{"compound": "InGaZnO4 (amorphous, low density, 5.53 g/cm³)", "system": "O atom (neighbours Ga at 1.83 Å (which has 4 O), Ga at 1.92 Å (4 O), In at 2.06 Å (5 O); 1.38 Å from the defect) at an O vacancy (charge +2; the missing O was bonded to 1 In, 2 Ga and 1 Zn; nearest metals Ga at 2.1 Å, Ga at 2.2 Å, In at 2.5 Å, Zn at 2.8 Å and Ga at 3.7 Å), 1 eV broadening, energy scale calibrated to ZnO's measured peak", "method": "LAK with a full core hole on r2SCAN geometries", "remark": "such values missed their lab check; a learned potential made the glass", "O K-edge onset energy (σ = 0.25 Mb) [eV]": 532.14, "O K-edge XAS centroid (528–548 eV) [eV]": 539.09, "O K-edge XANES peak energy (peak 1 of 5) [eV]": 533.8, "O K-edge photoabsorption peak location (no. 2 of 5) [eV]": 536.6, "energy position of peak 3 of 5 in the O K-edge absorption spectrum [eV]": 538.4, "X-ray absorption peak energy Ep (O K edge, 4th of 5 peaks) [eV]": 544.2}
{"compound": "amorphous oxide with a metal composition of In:Ga:Zn = 1:3:2", "system": "O atom (neighbours Ga at 1.87 Å (which has 4 O), Zn at 1.95 Å (4 O), In at 2.15 Å (6 O), In at 2.24 Å (6 O)), defect-free, quenched sample 2, 1 eV broadening, energy scale calibrated to ZnO's measured peak", "method": "r2SCAN with a full core hole", "remark": "such values missed their lab check; a learned potential made the glass", "O K-edge onset energy (σ = 0.25 Mb) [eV]": 532.66, "O K-edge XAS centroid (528–548 eV) [eV]": 538.74, "O K-edge XANES peak energy (peak 1 of 2) [eV]": 534.3, "O K-edge photoabsorption peak location (no. 2 of 2) [eV]": 538.2}
{"compound": "amorphous oxide with a metal composition of In:Ga:Zn = 10:1:1", "system": "O atom (neighbours In at 2.13 Å (which has 5 O), In at 2.16 Å (5 O), In at 2.28 Å (6 O), In at 2.42 Å (5 O); 2.72 Å from the defect) at an O vacancy (charge 0; the missing O was bonded to 4 In; nearest metals In at 1.9 Å, In at 2.1 Å, In at 2.3 Å, In at 2.3 Å and In at 3.4 Å), 1 eV broadening, energy scale calibrated to ZnO's measured peak", "method": "LAK with a full core hole on r2SCAN geometries", "remark": "such values missed their lab check; a learned potential made the glass", "O K-edge onset energy (σ = 0.25 Mb) [eV]": 530.89, "O K-edge XAS centroid (528–548 eV) [eV]": 538.02, "O K-edge XANES peak energy (peak 1 of 3) [eV]": 532.9, "O K-edge photoabsorption peak location (no. 2 of 3) [eV]": 538.5, "energy position of peak 3 of 3 in the O K-edge absorption spectrum [eV]": 545.8}
{"compound": "amorphous oxide with a metal composition of In:Ga:Zn = 5:1:3", "system": "O atom (neighbours Zn at 1.88 Å (which has 4 O), Zn at 1.91 Å (4 O), In at 2.07 Å (5 O); 3.73 Å from the defect) at an O vacancy (charge 0; the missing O was bonded to 3 In; nearest metals In at 2.0 Å, Zn at 2.2 Å, In at 2.4 Å, In at 2.5 Å and In at 2.9 Å), 1 eV broadening, energy scale calibrated to ZnO's measured peak", "method": "r2SCAN with half a core hole", "remark": "such values missed their lab check; a learned potential made the glass; the structure isn't a minimum in HSE06; it may ionize in a larger cell", "O K-edge onset energy (σ = 0.25 Mb) [eV]": 531.24, "O K-edge XAS centroid (528–548 eV) [eV]": 538.75, "O K-edge XANES peak energy (peak 1 of 2) [eV]": 536.5, "O K-edge photoabsorption peak location (no. 2 of 2) [eV]": 539.7}
{"compound": "amorphous oxide with a metal composition of In:Ga:Zn = 4:1:1", "system": "O atom (neighbours Ga at 1.81 Å (which has 4 O), Ga at 1.87 Å (4 O), Zn at 1.95 Å (4 O)), defect-free, quenched sample 2, 1 eV broadening, energy scale calibrated to ZnO's measured peak", "method": "r2SCAN with a full core hole", "remark": "such values missed their lab check; a learned potential made the glass", "O K-edge onset energy (σ = 0.25 Mb) [eV]": 532.75, "O K-edge XAS centroid (528–548 eV) [eV]": 538.71, "energy of the absorption maximum in the single-peaked O K-edge spectrum [eV]": 536.5}
{"compound": "amorphous oxide with a metal composition of In:Ga:Zn = 1:1:2", "system": "O atom (neighbours Ga at 1.83 Å (which has 4 O), Ga at 1.96 Å (5 O), Zn at 2.00 Å (4 O)), defect-free, quenched sample 1, 1 eV broadening, energy scale calibrated to ZnO's measured peak", "method": "LAK with a full core hole on r2SCAN geometries", "remark": "such values missed their lab check; a learned potential made the glass", "O K-edge onset energy (σ = 0.25 Mb) [eV]": 532.07, "O K-edge XAS centroid (528–548 eV) [eV]": 538.92, "O K-edge XANES peak energy (peak 1 of 3) [eV]": 533.7, "O K-edge photoabsorption peak location (no. 2 of 3) [eV]": 541.5, "energy position of peak 3 of 3 in the O K-edge absorption spectrum [eV]": 547.2}
{"compound": "amorphous indium-gallium oxide (3:1 In:Ga)", "system": "O atom (of a hydroxyl; neighbours Ga at 1.91 Å (which has 4 O), In at 2.22 Å (6 O), In at 2.27 Å (6 O); H at 0.994 Å; 0.99 Å from the defect) at interstitial H (charge +1; as a hydroxyl; nearest metals Ga at 2.3 Å, In at 2.6 Å, In at 2.8 Å, In at 3.0 Å and In at 3.0 Å), 1 eV broadening, energy scale calibrated to ZnO's measured peak", "method": "LAK with a full core hole on r2SCAN geometries", "remark": "such values missed their lab check; a learned potential made the glass", "O K-edge onset energy (σ = 0.25 Mb) [eV]": 534.01, "O K-edge XAS centroid (528–548 eV) [eV]": 539.81, "O K-edge XANES peak energy (peak 1 of 2) [eV]": 537.7, "O K-edge photoabsorption peak location (no. 2 of 2) [eV]": 539.8}
{"compound": "Ga2O3 in the amorphous state", "system": "O atom (neighbours Ga at 1.77 Å (which has 4 O), Ga at 1.80 Å (5 O)), defect-free, quenched sample 4, 1 eV broadening, energy scale calibrated to ZnO's measured peak", "method": "r2SCAN with half a core hole", "remark": "such values missed their lab check; a learned potential made the glass", "O K-edge onset energy (σ = 0.25 Mb) [eV]": 532.13, "O K-edge XAS centroid (528–548 eV) [eV]": 539.01, "O K-edge XANES peak energy (peak 1 of 2) [eV]": 534.2, "O K-edge photoabsorption peak location (no. 2 of 2) [eV]": 539.3}
{"compound": "amorphous oxide with a metal composition of In:Ga:Zn = 2:2:1", "system": "O atom (neighbours Ga at 1.82 Å (which has 4 O), Ga at 1.97 Å (4 O), In at 2.13 Å (6 O), Zn at 2.30 Å (5 O)), defect-free, quenched sample 4, 1 eV broadening, energy scale calibrated to ZnO's measured peak", "method": "r2SCAN with half a core hole", "remark": "such values missed their lab check; a learned potential made the glass", "O K-edge onset energy (σ = 0.25 Mb) [eV]": 532.74, "O K-edge XAS centroid (528–548 eV) [eV]": 539.46, "O K-edge XANES peak energy (peak 1 of 4) [eV]": 534.6, "O K-edge photoabsorption peak location (no. 2 of 4) [eV]": 539.4, "energy position of peak 3 of 4 in the O K-edge absorption spectrum [eV]": 543.2, "X-ray absorption peak energy Ep (O K edge, 4th of 4 peaks) [eV]": 545.6}
{"compound": "amorphous oxide with a metal composition of In:Ga:Zn = 2:1:1", "system": "O atom (neighbours Ga at 1.91 Å (which has 4 O), Ga at 1.94 Å (4 O), Zn at 2.16 Å (4 O), In at 2.31 Å (5 O)), defect-free, quenched sample 1, 1 eV broadening, energy scale calibrated to ZnO's measured peak", "method": "r2SCAN with a full core hole", "remark": "such values missed their lab check; a learned potential made the glass", "O K-edge onset energy (σ = 0.25 Mb) [eV]": 532.31, "O K-edge XAS centroid (528–548 eV) [eV]": 538.42, "O K-edge XANES peak energy (peak 1 of 3) [eV]": 534.4, "O K-edge photoabsorption peak location (no. 2 of 3) [eV]": 536.2, "energy position of peak 3 of 3 in the O K-edge absorption spectrum [eV]": 538.1}
{"compound": "In2O3 in the amorphous state", "system": "O atom (neighbours In at 2.04 Å (which has 4 O), In at 2.09 Å (5 O), In at 2.14 Å (4 O)), defect-free, quenched sample 3, 1 eV broadening, energy scale calibrated to ZnO's measured peak", "method": "r2SCAN with a full core hole", "remark": "such values missed their lab check; a learned potential made the glass", "O K-edge onset energy (σ = 0.25 Mb) [eV]": 531.11, "O K-edge XAS centroid (528–548 eV) [eV]": 537.94, "O K-edge XANES peak energy (peak 1 of 4) [eV]": 532.6, "O K-edge photoabsorption peak location (no. 2 of 4) [eV]": 536.4, "energy position of peak 3 of 4 in the O K-edge absorption spectrum [eV]": 539.2, "X-ray absorption peak energy Ep (O K edge, 4th of 4 peaks) [eV]": 544.8}